Relaxed structures from a DFT study of SiCH3 adsorbed on Ni/Si-terminated NiSi(010) (axes b < a < c)

They can include metastable forms and reference structures, such as a clean host or a free molecule. Learned potentials proposed many of the starting structures, and made any amorphous part.

A slab (CH3Ni40Si41), relaxed in rev-vdW-DF2 with the first 32 atoms held:
85
Lattice="11.2008 0 0 -5.6004 10.3126 0 0 0 22.5" pbc="T T F"
Ni 1.742 0.04 6
Ni 7.342 0.04 6
Si -0.473 0.931 6
Si 5.128 0.931 6
Ni 1.058 2.618 6
Ni 6.659 2.618 6
Si 3.273 3.509 6
Si 8.873 3.509 6
Ni 1.742 5.196 6
Ni 7.343 5.196 6
Si -0.473 6.087 6
Si 5.128 6.087 6
Ni 1.058 7.774 6
Ni 6.659 7.774 6
Si -2.328 8.666 6
Si 3.273 8.666 6
Si 2.328 1.647 7.682
Si 7.928 1.647 7.682
Ni -1.058 2.538 7.682
Ni 4.542 2.538 7.682
Si 0.473 4.225 7.682
Si 6.073 4.225 7.682
Ni -1.742 5.117 7.682
Ni 3.858 5.117 7.682
Si -3.273 6.803 7.682
Si 2.328 6.803 7.682
Ni -1.058 7.695 7.682
Ni 4.542 7.695 7.682
Si 0.473 9.382 7.682
Si 6.073 9.382 7.682
Ni -1.742 10.273 7.682
Ni 3.858 10.273 7.682
Si 5.138 0.926 9.347
Si 3.25 3.514 9.335
Si 8.868 3.52 9.347
Ni 7.35 5.21 9.348
Si 5.146 6.105 9.333
Ni 1.046 7.787 9.344
Ni 7.347 0.05 9.362
Ni 1.752 0.054 9.365
Si -0.458 0.932 9.356
Ni 1.067 2.63 9.39
Ni 6.662 2.623 9.354
Ni 1.73 5.21 9.356
Si -0.491 6.095 9.365
Ni 6.663 7.791 9.378
Si -2.339 8.674 9.354
Si 3.271 8.683 9.35
Si 7.947 1.648 11.044
Ni -1.06 2.544 11.02
Ni 4.531 2.532 10.982
Si 0.433 4.248 11.035
Si 6.043 4.223 10.982
Ni 3.869 5.128 10.976
Si 2.341 6.817 11.009
Ni -1.105 7.697 11.031
Ni 4.526 7.713 11.018
Si 0.458 9.362 11.026
Ni -1.722 10.28 11.047
Si 2.378 1.665 11.073
Ni -1.768 5.108 11.064
Si -3.318 6.744 11.102
Si 6.086 9.383 11.058
Ni 3.904 10.284 11.061
Ni 1.708 5.278 12.537
Ni 1.76 0.089 12.6
Ni 7.359 0.051 12.556
Ni 6.624 2.647 12.648
Ni 1.113 2.713 12.567
Ni 1.059 7.804 12.564
Ni 6.623 7.786 12.602
Si 5.249 0.855 12.672
Si -0.348 0.972 12.667
Si 8.795 3.449 12.673
Si 3.262 3.626 12.738
Ni 7.215 5.117 12.672
Si -0.426 6.091 12.682
Si 5.088 6.112 12.715
Si -2.435 8.628 12.669
Si 3.195 8.622 12.686
Si 5.298 3.991 13.959
C 5.393 3.973 15.841
H 5.293 2.939 16.203
H 6.365 4.367 16.173
H 4.587 4.582 16.276

A slab (CH3Ni40Si41), relaxed in rev-vdW-DF2 with the first 32 atoms held:
85
Lattice="11.2008 0 0 -5.6004 10.3126 0 0 0 22.5" pbc="T T F"
Ni 1.742 0.04 6
Ni 7.342 0.04 6
Si -0.473 0.931 6
Si 5.128 0.931 6
Ni 1.058 2.618 6
Ni 6.659 2.618 6
Si 3.273 3.509 6
Si 8.873 3.509 6
Ni 1.742 5.196 6
Ni 7.343 5.196 6
Si -0.473 6.087 6
Si 5.128 6.087 6
Ni 1.058 7.774 6
Ni 6.659 7.774 6
Si -2.328 8.666 6
Si 3.273 8.666 6
Si 2.328 1.647 7.682
Si 7.928 1.647 7.682
Ni -1.058 2.538 7.682
Ni 4.542 2.538 7.682
Si 0.473 4.225 7.682
Si 6.073 4.225 7.682
Ni -1.742 5.117 7.682
Ni 3.858 5.117 7.682
Si -3.273 6.803 7.682
Si 2.328 6.803 7.682
Ni -1.058 7.695 7.682
Ni 4.542 7.695 7.682
Si 0.473 9.382 7.682
Si 6.073 9.382 7.682
Ni -1.742 10.273 7.682
Ni 3.858 10.273 7.682
Si -0.452 0.95 9.334
Si 5.137 0.939 9.345
Ni 1.069 2.636 9.347
Si 8.879 3.521 9.345
Ni 7.35 5.205 9.346
Si 5.14 6.097 9.341
Si 3.252 8.669 9.349
Ni 1.749 0.047 9.356
Ni 7.323 0.049 9.392
Ni 6.658 2.632 9.358
Si 3.273 3.505 9.356
Ni 1.752 5.201 9.354
Si -0.454 6.104 9.351
Ni 1.051 7.792 9.374
Ni 6.662 7.785 9.365
Si -2.33 8.656 9.356
Si 2.343 1.64 11.044
Si 7.964 1.688 11.024
Ni 4.537 2.528 11.042
Ni -1.052 2.552 11.027
Si 6.061 4.219 11.022
Ni -1.703 5.124 11.011
Ni 3.878 5.117 11.002
Si -3.243 6.8 11.027
Si 2.336 6.784 11.041
Ni 4.516 7.687 11.024
Si 6.034 9.378 11.013
Ni -1.74 10.26 10.978
Ni 3.858 10.29 10.977
Si 0.501 4.199 11.055
Ni -1.084 7.696 11.075
Si 0.412 9.399 11.082
Ni 7.368 0.115 12.518
Ni 6.643 7.791 12.521
Ni 1.719 0.058 12.584
Si -0.392 0.896 12.611
Ni 1.088 2.63 12.621
Ni 6.708 2.693 12.577
Ni 1.776 5.204 12.596
Ni 7.343 5.231 12.553
Ni 1.071 7.806 12.568
Si 3.183 8.676 12.629
Si 5.233 0.968 12.736
Si 3.242 3.475 12.692
Si 8.843 3.526 12.687
Si -0.354 6.039 12.653
Si 5.197 6.047 12.658
Si -2.416 8.541 12.817
Si 3.473 0.19 14.045
C 3.286 0.419 15.907
H 3.129 1.485 16.129
H -3.184 10.163 16.264
H 4.189 0.074 16.43

A slab (CH3Ni40Si41), relaxed in rev-vdW-DF2 with the first 32 atoms held:
85
Lattice="11.2008 0 0 -5.6004 10.3126 0 0 0 22.5" pbc="T T F"
Ni 1.742 0.04 6
Ni 7.342 0.04 6
Si -0.473 0.931 6
Si 5.128 0.931 6
Ni 1.058 2.618 6
Ni 6.659 2.618 6
Si 3.273 3.509 6
Si 8.873 3.509 6
Ni 1.742 5.196 6
Ni 7.343 5.196 6
Si -0.473 6.087 6
Si 5.128 6.087 6
Ni 1.058 7.774 6
Ni 6.659 7.774 6
Si -2.328 8.666 6
Si 3.273 8.666 6
Si 2.328 1.647 7.682
Si 7.928 1.647 7.682
Ni -1.058 2.538 7.682
Ni 4.542 2.538 7.682
Si 0.473 4.225 7.682
Si 6.073 4.225 7.682
Ni -1.742 5.117 7.682
Ni 3.858 5.117 7.682
Si -3.273 6.803 7.682
Si 2.328 6.803 7.682
Ni -1.058 7.695 7.682
Ni 4.542 7.695 7.682
Si 0.473 9.382 7.682
Si 6.073 9.382 7.682
Ni -1.742 10.273 7.682
Ni 3.858 10.273 7.682
Si -0.449 0.937 9.348
Si 3.267 3.516 9.347
Si 8.856 3.526 9.337
Ni 7.336 5.212 9.348
Si -0.475 6.099 9.346
Ni 1.053 7.786 9.345
Si -2.345 8.682 9.349
Si 3.263 8.674 9.342
Ni 7.34 0.046 9.369
Ni 1.751 0.056 9.373
Si 5.132 0.925 9.353
Ni 1.08 2.632 9.392
Ni 6.654 2.63 9.354
Ni 1.744 5.206 9.359
Si 5.131 6.085 9.354
Ni 6.651 7.784 9.356
Si 7.963 1.648 11.013
Ni 4.542 2.524 10.978
Ni -1.06 2.553 10.985
Si 6.058 4.216 11.041
Si 0.433 4.267 11.024
Ni -1.75 5.133 11.027
Ni 3.865 5.113 11.039
Si 2.336 6.799 11.024
Ni -1.098 7.699 11.006
Ni 4.522 7.695 11.008
Si 0.437 9.377 11.026
Si 6.066 9.364 11.041
Ni 3.885 10.271 11.022
Si 2.388 1.667 11.086
Si -3.301 6.778 11.057
Ni -1.72 10.275 11.069
Ni 7.351 0.057 12.515
Ni 1.035 2.699 12.522
Ni 1.733 0.068 12.574
Si -0.376 0.943 12.621
Ni 6.679 2.636 12.588
Si 8.791 3.477 12.62
Ni 7.309 5.207 12.622
Ni 1.688 5.271 12.575
Ni 1.053 7.812 12.556
Ni 6.626 7.785 12.597
Si 3.171 3.555 12.738
Si -0.447 6.104 12.687
Si 5.158 6.055 12.689
Si -2.44 8.611 12.659
Si 3.196 8.631 12.656
Si 5.208 0.809 12.809
Si 4.923 2.765 14.05
C 5.094 2.972 15.916
H 5.279 4.031 16.146
H 5.94 2.374 16.282
H 4.173 2.651 16.423

A slab (CH3Ni40Si41), relaxed in rev-vdW-DF2 with the first 32 atoms held:
85
Lattice="11.2008 0 0 -5.6004 10.3126 0 0 0 22.5" pbc="T T F"
Ni 1.742 0.04 6
Ni 7.342 0.04 6
Si -0.473 0.931 6
Si 5.128 0.931 6
Ni 1.058 2.618 6
Ni 6.659 2.618 6
Si 3.273 3.509 6
Si 8.873 3.509 6
Ni 1.742 5.196 6
Ni 7.343 5.196 6
Si -0.473 6.087 6
Si 5.128 6.087 6
Ni 1.058 7.774 6
Ni 6.659 7.774 6
Si -2.328 8.666 6
Si 3.273 8.666 6
Si 2.328 1.647 7.682
Si 7.928 1.647 7.682
Ni -1.058 2.538 7.682
Ni 4.542 2.538 7.682
Si 0.473 4.225 7.682
Si 6.073 4.225 7.682
Ni -1.742 5.117 7.682
Ni 3.858 5.117 7.682
Si -3.273 6.803 7.682
Si 2.328 6.803 7.682
Ni -1.058 7.695 7.682
Ni 4.542 7.695 7.682
Si 0.473 9.382 7.682
Si 6.073 9.382 7.682
Ni -1.742 10.273 7.682
Ni 3.858 10.273 7.682
Ni 1.75 0.054 9.348
Si -0.454 0.949 9.333
Ni 6.646 2.631 9.344
Si 8.871 3.527 9.35
Si 5.138 6.082 9.347
Si -2.333 8.676 9.347
Si 3.25 8.671 9.335
Ni 7.33 0.053 9.356
Si 5.109 0.938 9.365
Ni 1.063 2.634 9.378
Si 3.261 3.518 9.354
Ni 1.751 5.21 9.365
Ni 7.347 5.206 9.362
Si -0.458 6.089 9.356
Ni 1.067 7.787 9.391
Ni 6.662 7.779 9.354
Si 7.941 1.661 11.008
Ni 4.495 2.541 11.031
Ni -1.074 2.557 11.018
Si 6.058 4.205 11.026
Ni 3.879 5.124 11.047
Si -3.255 6.804 11.044
Ni -1.06 7.7 11.02
Ni 4.531 7.688 10.981
Si 0.433 9.404 11.035
Si 6.043 9.379 10.982
Ni 3.869 10.284 10.976
Si 2.282 1.588 11.103
Si 0.486 4.227 11.058
Ni -1.696 5.127 11.061
Si 2.379 6.821 11.073
Ni -1.768 10.265 11.065
Ni 7.308 0.122 12.536
Ni 1.022 2.63 12.603
Ni 6.66 2.648 12.564
Ni 1.76 5.246 12.6
Ni 7.359 5.207 12.555
Ni 6.623 7.803 12.648
Ni 1.113 7.87 12.567
Si 5.175 0.935 12.682
Si -0.513 0.957 12.714
Si 3.165 3.472 12.669
Si 8.796 3.466 12.686
Si 5.249 6.011 12.672
Si -0.348 6.129 12.667
Si -2.407 8.606 12.672
Si 3.263 8.783 12.739
Ni -3.987 10.273 12.673
Si 5.299 9.148 13.96
C 5.398 9.136 15.843
H 5.208 8.117 16.213
H -4.8 9.445 16.17
H 4.651 9.818 16.274

A slab (CH3Ni40Si41), relaxed in rev-vdW-DF2 with the first 32 atoms held:
85
Lattice="11.2008 0 0 -5.6004 10.3126 0 0 0 22.5" pbc="T T F"
Ni 1.742 0.04 6
Ni 7.342 0.04 6
Si -0.473 0.931 6
Si 5.128 0.931 6
Ni 1.058 2.618 6
Ni 6.659 2.618 6
Si 3.273 3.509 6
Si 8.873 3.509 6
Ni 1.742 5.196 6
Ni 7.343 5.196 6
Si -0.473 6.087 6
Si 5.128 6.087 6
Ni 1.058 7.774 6
Ni 6.659 7.774 6
Si -2.328 8.666 6
Si 3.273 8.666 6
Si 2.328 1.647 7.682
Si 7.928 1.647 7.682
Ni -1.058 2.538 7.682
Ni 4.542 2.538 7.682
Si 0.473 4.225 7.682
Si 6.073 4.225 7.682
Ni -1.742 5.117 7.682
Ni 3.858 5.117 7.682
Si -3.273 6.803 7.682
Si 2.328 6.803 7.682
Ni -1.058 7.695 7.682
Ni 4.542 7.695 7.682
Si 0.473 9.382 7.682
Si 6.073 9.382 7.682
Ni -1.742 10.273 7.682
Ni 3.858 10.273 7.682
Ni 7.354 0.046 9.327
Si 5.155 0.944 9.323
Ni 6.635 2.654 9.326
Si 8.86 3.527 9.344
Si -2.339 8.658 9.34
Si 3.266 8.66 9.348
Ni 1.74 0.033 9.397
Si -0.453 0.923 9.351
Ni 1.06 2.621 9.371
Si 3.282 3.531 9.357
Ni 1.745 5.201 9.369
Ni 7.339 5.212 9.382
Si -0.452 6.068 9.351
Si 5.124 6.117 9.366
Ni 1.068 7.781 9.352
Ni 6.654 7.797 9.377
Si 2.383 1.633 10.999
Si 7.887 1.663 10.967
Ni -1.093 2.506 10.98
Ni 4.52 2.54 11.037
Si -3.228 6.813 11.035
Ni -1.033 7.682 10.972
Si 0.52 9.393 11.04
Ni -1.663 10.255 10.962
Ni 3.843 10.282 10.979
Si 0.46 4.18 11.058
Si 6.05 4.223 11.053
Ni -1.708 5.102 11.053
Ni 3.872 5.151 11.057
Si 2.313 6.8 11.055
Ni 4.521 7.733 11.072
Si 6.01 9.453 11.11
Ni 1.94 0.001 12.505
Ni 7.454 0.13 12.636
Si 5.229 0.865 12.646
Ni 1.088 2.525 12.585
Ni 6.631 2.646 12.563
Ni 1.712 5.225 12.584
Ni 7.366 5.232 12.568
Si 5.269 6.115 12.645
Ni 1.022 7.819 12.595
Ni 6.737 7.861 12.583
Si 3.153 3.496 12.65
Si 8.784 3.468 12.712
Si -0.42 6.07 12.703
Si -2.239 8.586 12.707
Si 3.16 8.596 12.704
Si 9.619 1.211 13.005
Si 0.498 0.746 13.963
C 0.627 0.565 15.834
H 1.682 0.554 16.143
H 5.754 9.938 16.155
H 0.112 1.402 16.33
